Simulation summary

| formula | system | functional | minimum adsorbate–surface O–Mo distance [Å] | minimum adsorbate–surface C–Mo distance [Å] | longest O-C bond length in the adsorbate [Å] | internal C-H bond length of the adsorbate [Å] | internal O-H bond length of the adsorbate [Å] |
|---|---|---|---|---|---|---|---|
| HCOOH adsorbed on Mo(110) precovered with 2.7 CH2CHCH2 per nm² | 1.12 nm² cell | rev-vdW-DF2 | 2.19 | 2.20 | 1.49 | 1.10 | 0.98 |